Computed values

We ran transition-state theory on r2SCAN+rVV10 on (cyclopentadienyl)tris(dimethylamido)hafnium adsorbed on a full inhibitor layer of 2,2,6,6-tetramethyl-3,5-heptanedione (enol) (bound by Hthd → C11H19O2* + ½ H2; 1.3 per nm²), less one molecule per cell, on W(110) (clean surface) (1.48 nm² cell, gas at 10 Pa) (remark: not checked against measurements; with estimated vibrations) and found that its lg θeq for molecular adsorption at 250 °C, with no reactions considered is 0.0. We ran transition-state theory on optB88-vdW//r2SCAN+rVV10 on dicarbonyl(methylcyclopentadienyl)(nitrosyl)molybdenum adsorbed on bare TiSi2(001) in the C54 phase (1.57 nm² cell, gas at 10 Pa) (remark: not checked against measurements; the adsorbed molecule has a nearly broken bond; the slab has a lower form) and found that its lg θeq for molecular adsorption at 250 °C, with no reactions considered is 0.0. We ran transition-state theory on r2SCAN+rVV10 on Si3H8 adsorbed on methyl-terminated amorphous SiO2 with residual OH (2.8 Si-CH3 and 1.4 OH per nm²), a model of SiOCH (1.45 nm² cell, gas at 10 Pa) (remark: not checked against measurements; one patch of a glass that a learned potential made; the slab may have a lower form) and found that its lg θeq for molecular adsorption at 250 °C, with no reactions considered is -8.8. We ran transition-state theory on rev-vdW-DF2//r2SCAN+rVV10 on MoOCl4 adsorbed on a full inhibitor layer of butanal (bound by butanal → C4H7O* + ½ H2; 5.6 per nm²) on bare TiN(100) slab (1.78 nm² cell, gas at 10 Pa) (remark: not checked against measurements; each molecule is taken to wait as the bound ion; the adsorbed precursor is ionized, so this holds only at about one per cell; with estimated vibrations) and found that its lg θeq for molecular adsorption at 400 °C, with no reactions considered is -3.2. When tricarbonyl(cycloheptatriene)molybdenum adsorbed on amorphous Ta2O5 with 4.7 OH per nm² (1.27 nm² cell, gas at 10 Pa) is calculated with transition-state theory on optB88-vdW//r2SCAN+rVV10 (remark: not checked against measurements; one patch of a glass that a learned potential made; the slab has a lower form), the lg θeq for molecular adsorption at 250 °C, with no reactions considered is -0.9. We ran transition-state theory on rev-vdW-DF2//r2SCAN+rVV10 on bis(ethylcyclopentadienyl)ruthenium adsorbed on bare Mo(110) (1.12 nm² cell, gas at 10 Pa) (remark: this method missed its lab check on desorption; the adsorbed molecule has a nearly broken bond) and found that its lg θeq for molecular adsorption at 250 °C, with no reactions considered is 0.0. We ran transition-state theory on optB88-vdW//r2SCAN+rVV10 on bis(cyclopentadienyl)dimethylhafnium adsorbed on bare Cu(111) (0.88 nm² cell, gas at 10 Pa) (remark: not checked against measurements) and found that its lg θeq for molecular adsorption at 250 °C, with no reactions considered is -5.6. When bis(cyclopentadienyl)dimethylhafnium adsorbed on a full inhibitor layer of (dimethylamino)trimethylsilane (bound by SiMe3(NMe2) + H* → SiC3H9* + C2H7N; 2.5 per nm²) on amorphous HfO2 with 6.7 OH per nm² (1.19 nm² cell, gas at 10 Pa) is calculated with transition-state theory on r2SCAN+rVV10 (remark: not checked against measurements; one patch of a glass that a learned potential made; with estimated vibrations), the lg θeq for molecular adsorption at 250 °C, with no reactions considered is -7.5. We ran transition-state theory on rev-vdW-DF2//r2SCAN+rVV10 on (1,3-cyclohexadiene)(p-cymene)ruthenium adsorbed on a full inhibitor layer of butanethiol (bound by BuSH → C4H9S* + ½ H2; 5.7 per nm²) on bare Ru(0001) (1.57 nm² cell, gas at 10 Pa) (remark: not checked against measurements; with estimated vibrations) and found that its lg θeq for molecular adsorption at 250 °C, with no reactions considered is -10.3. When bis(ethylcyclopentadienyl)ruthenium adsorbed on hydroxylated monoclinic ZrO2(-111), with 4.5 bridging OH per nm² (1.33 nm² cell, gas at 10 Pa) is calculated with transition-state theory on HSE06-D3(BJ)//r2SCAN+rVV10 (remark: not checked against measurements), the lg θeq for molecular adsorption at 250 °C, with no reactions considered is -2.1. We ran transition-state theory on r2SCAN+rVV10 on tetrakis(dimethylamido)hafnium adsorbed on a full inhibitor layer of aniline (bound by aniline + OH* → C6H6N* + H2O; 4.2 per nm²) on Cu2O(100) with a bridging OH density of 5.6 nm⁻², as a model of the native oxide on Cu (1.43 nm² cell, gas at 10 Pa) (remark: not checked against measurements; with estimated vibrations) and found that its lg θeq for molecular adsorption at 250 °C, with no reactions considered is -8.9. When dicarbonyl(methylcyclopentadienyl)(nitrosyl)molybdenum adsorbed on a full inhibitor layer of bis(dimethylamino)dimethylsilane (bound by SiMe2(NMe2)2 + H* → SiC4H12N* + C2H7N; 1.8 per nm²) on a-Al2O3 with a surface OH coverage of 7.2 per nm² (1.11 nm² cell, gas at 10 Pa) is calculated with transition-state theory on ωB97M-V//r2SCAN+rVV10 (remark: not checked against measurements; one patch of a glass that a learned potential made; the slab has a lower form; with estimated vibrations), the lg θeq for molecular adsorption at 250 °C, with no reactions considered is -8.0. We ran transition-state theory on rev-vdW-DF2//r2SCAN+rVV10 on GeH4 adsorbed on hydrogen-passivated Si0.5Ge0.5(100)-(2×1) surface with a single H on every dimer atom (1.22 nm² cell, gas at 10 Pa) (remark: not checked against measurements; one random arrangement of the alloy) and found that its lg θeq for molecular adsorption at 250 °C, with no reactions considered is -8.7. We ran transition-state theory on optB88-vdW//r2SCAN+rVV10 on H2 adsorbed on a full inhibitor layer of acetylacetone (enol) (bound by Hacac + OH* → C5H7O2* + H2O; 2.0 per nm²) on amorphous TiO2 with 4.1 OH per nm² (1.46 nm² cell, gas at 10 Pa) (remark: r2SCAN+rVV10 missed its lab check on layers' densities and losses; one patch of a glass that a learned potential made) and found that its lg θeq for molecular adsorption at 250 °C, with no reactions considered is -7.4. We ran transition-state theory on r2SCAN+rVV10 on Mo(CO)6 adsorbed on a full inhibitor layer of pivalic acid (bound by tBuCOOH + NH2* → C5H9O2* + NH3; 3.4 per nm²), less one molecule per cell, on amorphous Si3N4 with 4.3 NH2 and 4.3 NH per nm² (1.16 nm² cell, gas at 10 Pa) (remark: not checked against measurements; one patch of a glass that a learned potential made; the slab has a lower form; with estimated vibrations) and found that its lg θeq for molecular adsorption at 250 °C, with no reactions considered is -7.8. When Ge2H6 adsorbed on Ge(100)-2×1:H, with a single H on every dimer atom (1.28 nm² cell, gas at 10 Pa) is calculated with transition-state theory on optB88-vdW//r2SCAN+rVV10 (remark: not checked against measurements), the lg θeq for molecular adsorption at 250 °C, with no reactions considered is -8.1.